| formula | space group | system | theory | remark | result |
|---|---|---|---|---|---|
| Al | No. 225 | random distribution of Ru on the Al sublattice, concentration of 12.0 per 100 host sites | r2SCAN on PBEsol geometries | - | approximate Al share of the projected DOS at the Fermi level 43 %; approximate Ru share of the projected DOS at the Fermi level 57 % |
| otherwise H-covered Ge(001) with a (2×1) reconstruction | - | reaction SiH3Cl(g) → SiH3* + Cl* (dissociative adsorption; SiH3 goes to the Ge atom and Cl to the Sn atom) at the two atoms of one dimer (bare Ge and bare Sn), cell cross-section 2.56 nm² parallel to the surface | RPBE//r2SCAN+rVV10 | r2SCAN+rVV10 missed its lab check on barriers; a lower path may exist | Ea from the adsorbed state 0.50 eV; transition-state energy relative to the separated reactants 0.76 eV; reverse activation barrier Ea(rev) 1.48 eV; energetic span of the reaction path (largest rise from any state to a later one) 0.76 eV |
| CH3CH2I(ads) → C2H5(ads) + I(ads) on Me-amd-precovered (3.1 nm⁻²) Ru(0001) | - | 1.59 nm² cell, Me-amd: N,N'-dimethylacetamidinate | harmonic transition-state theory on optB88-vdW//rev-vdW-DF2 | the same calculation in rev-vdW-DF2 missed its lab check on clean surfaces' barriers; any barrier to entering the layer is left out | log10 of the unblocked reaction probability per gas-surface encounter at 300 °C (no blocking by the layer) -1.0 |
| reaction HF + In(OH)2(OInCl2(H2O))(H2O) → InFCl2(H2O) + In(OH)3(H2O) in water | - | undissociated solutes at 1 mol L⁻¹ in pure water, no explicit solvent molecules | PBE0-D3(BJ)/SMD//B3LYP-D4 | checked against only a few measurements; the continuum hydrates HF too weakly | ΔrG(25 °C) 12.0 kJ mol⁻¹ |
| Si(100)-(2×1) surface made up of H–Si–Si–NH2 dimers with all NH2 groups on one side of the row | - | those unreacted Si-H bonds that were held in place (3 per cell) around the step N-H* + Hf(NEtMe)4 → N-Hf(NEtMe)3* + HNEtMe, cell covering 1.2 square nanometres | finite-field PBEsol | not checked against measurements; the product may have lower forms; each bond is taken as a local mode | sum of the infrared intensities of their stretching vibrations after the step, for light polarized along the surface normal 33 km/mol |
| ZnF2 (110) with one ZnF2 unit added | - | ligand transfer F* + TiCl4 → Cl* + TiFCl3, which hands Cl to the added Zn atom (originally bonded to 5 F), simulation cell with a 1.65 nm² cross-section parallel to the surface | r2SCAN+rVV10 | this method missed its lab check on barriers; a higher saddle may lie on the way; a lower path may exist; the saddle may be that of another motion | Ea from the adsorbed state 0.56 eV; transition-state energy relative to the separated reactants -1.20 eV; activation energy of the reverse reaction, measured from the adsorbed products 0.07 eV |
| MoSi2 | No. 139 | substrate-free layer, 2.94 nm thick, parallel to the (110) plane, 13 atomic planes, ordered array of 5.6 H adatoms per nm² on the upper surface, at 300 K, current flow in the [1-1-1] direction, resolved by projecting onto atom-centered spheres | r2SCAN | - | relative contribution of atomic layer 6 from the top (molybdenum and silicon) to the ballistic conductance 4.1 %; relative contribution of atomic layer 7 from the top (molybdenum and silicon) to the ballistic conductance 3.7 %; relative contribution of atomic layer 8 from the top (molybdenum and silicon) to the ballistic conductance 3.6 %; relative contribution of atomic layer 9 from the top (molybdenum and silicon) to the ballistic conductance 4.0 %; relative contribution of atomic layer 10 from the top (molybdenum and silicon) to the ballistic conductance 4.6 %; relative contribution of atomic layer 11 from the top (molybdenum and silicon) to the ballistic conductance 5.2 % |
| In(CH3)3 + CH3CH2OH → In(CH3CH2O)(CH3)2 + CH4 (gas-phase protonolysis) | - | - | ωB97X-D3(BJ) | - | length of the new hydrogen–carbon bond in the second reaction product 1.10 Å; Mayer's bond order for the new hydrogen-carbon bond in the second-listed product 1.00 |